## Zn2SnGeN4 [#31]
PBE0 results
reflectance at 589 nm: 16.13 %
refractive index at 589 nm: 2.342
extinction coefficient at 589 nm: 0.000
refractive index at 193 nm: 2.625
extinction coefficient at 193 nm: 0.599

## titanium phosphide (Ti4P5) [#87]
PBEsol results
reflectance at 589 nm: 49.97 %
refractive index at 589 nm: 3.634
extinction coefficient at 589 nm: 2.753
refractive index at 193 nm: 1.595
extinction coefficient at 193 nm: 2.081

## magnesium niobium arsenide (Mg2NbAs3) [#36]
HLE17 results
reflectance at 589 nm: 42.45 %
refractive index at 589 nm: 2.787
extinction coefficient at 589 nm: 2.243
refractive index at 193 nm: 1.654
extinction coefficient at 193 nm: 1.935

## V-Cr-Ru compound V6CrRu [#123]
r²SCAN results
reflectance at 589 nm: 61.80 %

## Ta-Ag compound TaAg3 [#123]
r²SCAN results
reflectance at 589 nm: 58.82 %
extinction coefficient at 589 nm: 3.599
refractive index at 193 nm: 1.132

## Mg-Sc-Sn compound MgSc2Sn2 [#127]
SCAN+rVV10 results
reflectance at 589 nm: 51.66 %
refractive index at 589 nm: 2.833
extinction coefficient at 589 nm: 2.958
refractive index at 193 nm: 0.951
extinction coefficient at 193 nm: 2.436

## CsRbCuAuCl6 [#119]
HSE06 results
remark: doubtful: two programs disagree under PBEsol
reflectance at 589 nm: 28.59 %
extinction coefficient at 589 nm: 1.350

## cadmium mercury sulfide (CdHgS2) [#123]
PBEsol results
reflectance at 589 nm: 33.13 %
refractive index at 589 nm: 3.660
extinction coefficient at 589 nm: 0.422
refractive index at 193 nm: 1.232
extinction coefficient at 193 nm: 1.758

## Sc-Pt-Zn compound Sc2Pt4Zn3 [#12]
LDA results
reflectance at 589 nm: 57.76 %
refractive index at 589 nm: 2.887
extinction coefficient at 589 nm: 3.497
refractive index at 193 nm: 1.354
extinction coefficient at 193 nm: 2.165

## hafnium indium gallium nitride (Hf6InGaN) [#156]
r²SCAN results
reflectance at 589 nm: 49.21 %
refractive index at 589 nm: 3.019
extinction coefficient at 589 nm: 2.761
refractive index at 193 nm: 1.765
extinction coefficient at 193 nm: 2.037

## Mg-Zr-Rh-Ga compound MgZrRhGa [#216]
MS0 results
remark: doubtful: the k-mesh, or the interpolation on it, may be too coarse
reflectance at 589 nm: 46.16 %
refractive index at 589 nm: 3.275
extinction coefficient at 589 nm: 2.461

## TaAg [Pm-3m]
SCAN results
reflectance at 589 nm: 54.38 %
refractive index at 589 nm: 2.639
extinction coefficient at 589 nm: 3.146
refractive index at 193 nm: 2.417
extinction coefficient at 193 nm: 2.240

## Cu-Au-Sn compound Cu4AuSn [#5]
r²SCAN results
reflectance at 589 nm: 71.14 %
refractive index at 589 nm: 1.643
extinction coefficient at 589 nm: 3.973
refractive index at 193 nm: 1.308
extinction coefficient at 193 nm: 1.857

## hafnium iridium gold silicide (Hf4IrAuSi4) [#83]
rMS-RPBEl results
reflectance at 589 nm: 48.95 %
refractive index at 589 nm: 3.631
extinction coefficient at 589 nm: 2.646
refractive index at 193 nm: 2.150
extinction coefficient at 193 nm: 2.541

## Ga5N3Se2S [#25]
r²SCAN results
reflectance at 589 nm: 23.51 %
refractive index at 589 nm: 2.855
extinction coefficient at 589 nm: 0.264
refractive index at 193 nm: 2.619
extinction coefficient at 193 nm: 2.050

## hafnium scandium arsenide (HfScAs) [#25]
TPSS results
reflectance at 589 nm: 46.15 %
refractive index at 589 nm: 2.990
refractive index at 193 nm: 1.737
extinction coefficient at 193 nm: 2.425

## molybdenum silicide (Mo2Si) [#162]
r²SCAN results
reflectance at 589 nm: 54.97 %
refractive index at 589 nm: 4.852
extinction coefficient at 589 nm: 2.976
refractive index at 193 nm: 1.241
extinction coefficient at 193 nm: 2.606

## wurtzite SiC, H_Si, sublattice concentration 1/24
PBEsol results
reflectance at 589 nm: 20.60 %
refractive index at 589 nm: 2.619
extinction coefficient at 589 nm: 0.312
refractive index at 193 nm: 3.746
extinction coefficient at 193 nm: 2.401

## hafnium arsenide (Hf2As) [#129]
MS-B86bl results
remark: doubtful
reflectance at 589 nm: 50.78 %
extinction coefficient at 589 nm: 2.880

## Sn4Zn4Te5Se3 [#35]
rev-vdW-DF2 results
remark: doubtful: the k-mesh, or the interpolation on it, may be too coarse
reflectance at 589 nm: 50.24 %
refractive index at 589 nm: 3.375
extinction coefficient at 589 nm: 2.826

## Zn2GeO4 [#122]
HSE06 results
reflectance at 589 nm: 7.538 %
refractive index at 589 nm: 1.757
extinction coefficient at 589 nm: 0.000
refractive index at 193 nm: 1.887
extinction coefficient at 193 nm: 0.243
experiment: Zn2GeO4 (hexagonal, R-3): refractive index 1.769 (at 589 nm, in the basal plane)

## Ir3Ni3GeSi5 [#25]
PBEsol results
reflectance at 589 nm: 48.35 %
refractive index at 589 nm: 3.549
extinction coefficient at 589 nm: 2.606
refractive index at 193 nm: 2.235
extinction coefficient at 193 nm: 2.505

## Ni-Ag-Au-In compound NiAg7Au4In4 [#215]
PBEsol results
reflectance at 589 nm: 69.19 %
extinction coefficient at 589 nm: 3.804
extinction coefficient at 193 nm: 1.487

## Sn3PbSe2Te2 [#44]
PBEsol results
reflectance at 589 nm: 70.86 %
refractive index at 589 nm: 4.034
extinction coefficient at 589 nm: 5.481
refractive index at 193 nm: 1.373
extinction coefficient at 193 nm: 1.926

## Ge3Si3C2 [#6]
optPBE-vdW results
reflectance at 589 nm: 40.57 %
refractive index at 589 nm: 4.339
extinction coefficient at 589 nm: 0.835
refractive index at 193 nm: 1.279
extinction coefficient at 193 nm: 2.774

## scandium iron ruthenium silicide (Sc3Fe2RuSi3) [#38]
OFR2 results
reflectance at 589 nm: 49.76 %
refractive index at 589 nm: 4.087
extinction coefficient at 589 nm: 2.581
refractive index at 193 nm: 1.770
extinction coefficient at 193 nm: 2.091

## In2Ga2ZnCuO8 [Pm]
PBEsol results
reflectance at 589 nm: 14.94 %
refractive index at 589 nm: 2.230
extinction coefficient at 589 nm: 0.230
refractive index at 193 nm: 2.118
extinction coefficient at 193 nm: 0.641

## SrCaCoMoO6 [#82]
PBEsol results
reflectance at 589 nm: 14.14 %
refractive index at 589 nm: 2.053
extinction coefficient at 589 nm: 0.494
refractive index at 193 nm: 1.865
extinction coefficient at 193 nm: 0.965

## tin platinum telluride (SnPtTe4) [#2]
LDA results
reflectance at 589 nm: 58.01 %
refractive index at 589 nm: 3.518
extinction coefficient at 589 nm: 3.619
refractive index at 193 nm: 1.159
extinction coefficient at 193 nm: 1.911

## D03 WTa3
PBEsol results
remark: doubtful
reflectance at 589 nm: 46.27 %

## Ti-Al-Ir-Co compound TiAlIr2Co8 [#115]
PBEsol results
remark: doubtful
reflectance at 589 nm: 61.89 %
refractive index at 589 nm: 3.399
extinction coefficient at 589 nm: 4.041
refractive index at 193 nm: 1.290
extinction coefficient at 193 nm: 2.020

## CaAl2O4 [P21/m]
HSE06+BSE results
reflectance at 589 nm: 8.731 %
refractive index at 589 nm: 1.839
experiment: CaAl2O4 (P21/c): refractive index 1.643 (at 589 nm)